{"formula": "clean Ge(100)-p(2×2) surface with asymmetric dimers", "case": "N atom (bonded to 2 N) of intact adsorbed benzotriazole, coverage 0.78 × 10¹⁴ cm⁻²", "xc": "r²SCAN ΔSCF on r²SCAN+rVV10 geometries", "remark": "not checked against measurements; less sure, as electrons probably drifted into a level that the hole pulls down", "core-level N 1s binding-energy shift (relative to N bonded to 2 N in gaseous benzotriazole) [eV]": -0.99, "final-state (screening) part of the N 1s shift (relative to N bonded to 2 N in gaseous benzotriazole) [eV]": -2.87}
{"formula": "α-Al2O3", "sg": "R-3c", "case": "interstitial Ag, charge 0, spin 1/2, about C3 symmetry, nucleus: O with 4 Al at 1.78 to 2.10 Å, 1.78 Å from the atom with the most spin, mean of 3 alike", "xc": "PBEsol on HSE06 geometries", "remark": "this charge is never the stable one", "¹⁷O isotropic hyperfine coupling constant [MHz]": -37.6, "axial component of the ¹⁷O hyperfine tensor, (A∥ − A_iso)/2 [MHz]": -2.58, "CQ(¹⁷O) [MHz]": 2.65, "Voronoi spin population of the atom [electrons]": 0.019}
{"formula": "monoclinic HfO2", "case": "Sr_{Hf}-Li_{i} pair, N↑ − N↓ equivalent to 0 μB at q = +1 and 1 μB at q = 0", "xc": "HSE06 hybrid DFT", "remark": "one charge is never the lowest (negative U); from an extrapolated curve; such values missed their lab check", "Franck–Condon shift dFC in charge state +1, from the geometry of charge state 0 [eV]": 2.64}
{"formula": "low quartz (SiO2)", "case": "S_{O}-Zr_{Si} pair, N↑ − N↓ equivalent to 1 μB at q = -1 and 0 μB at q = -2", "xc": "HISS", "remark": "it has rearranged away from the named sites", "configuration-coordinate difference ΔQ between the q = -1 and q = -2 equilibrium geometries [amu^½ Å]": 10.44, "largest atomic displacement between the -1 and -2 charge states [Å]": 0.88}
{"formula": "monoclinic ZrO2", "sg": "P2_1/c", "case": "Mg_{Zr}-Nb_{Zr} pair, charge -1, atom: O with 1 Nb at 1.85 Å, 1 Mg at 2.11 Å and 1 Zr at 2.22 Å, 1.9 Å from the defect", "xc": "PBEsol ΔSCF on r²SCAN geometries", "remark": "such values missed their lab check", "ΔEB(O 1s) relative to the same site in the perfect lattice [eV]": 0.15, "O 1s core-level binding energy shift relative to the average over O sites in the perfect crystal [eV]": -0.08}
{"formula": "Si dangling bond (backed by three O) with added H near the interface of SiO2 on Si0.5Ge0.5(001) strained to Si", "case": "within non-crystalline SiO2, 3.2 Å from interface no. 2", "xc": "r2SCAN meta-GGA", "remark": "one site in one model; a lower structure may be missing; the same calculation in HSE06 missed its lab check", "energy gained by binding H, relative to interstitial H 5.4 Å into a-SiO2, for EF at the Si0.5Ge0.5 valence-band edge [eV]": 3.44, "hydrogen binding energy relative to the interstitial 5.4 Å inside amorphous SiO2, with the Fermi level at the middle of the Si0.5Ge0.5 band gap (positive if bound) [eV]": 3.62, "hydrogen binding energy relative to the interstitial 5.4 Å inside amorphous SiO2, with the Fermi level at the Si0.5Ge0.5 conduction band minimum (positive if bound) [eV]": 3.42}
{"formula": "NbN/Al0.86B0.14N/NbN stack in short circuit ((0001)-oriented wurtzite film, N-terminated (111) electrodes)", "case": "film thickness 8 cation layers, ordered zigzag chains of the minor cation, B1-NbN constrained to the film's in-plane lattice, one domain", "xc": "RPBE on r²SCAN+rVV10 geometries", "remark": "not checked against measurements; an electrode reconstructed; an interface reacted", "internal electric field along the film normal (positive along the polarization) [MV/cm]": -5.5}
{"formula": "bare diamond(100) with an (2×1) reconstruction of symmetric dimers", "case": "Cl atom (bonded to Hf; Cl-Hf 2.35 Å) of intact adsorbed HfCl4, coverage 0.99 × 10¹⁴ cm⁻²", "xc": "PBEsol ΔSCF on r²SCAN+rVV10 geometries", "remark": "not checked against measurements; a lower magnetic state wasn't used", "Cl 2p3/2 core-electron binding energy shift (ΔCEBE) relative to Cl bound to Hf in an isolated HfCl4 molecule [eV]": -1.92}